First-principles data

## SrY3Au4Al4 (Pm)
DFT-r2SCAN results
average distance from Sr to its 16 nearest neighbors: 3.420 angstrom
average distance from Y to its 16 nearest neighbors: 3.359 angstrom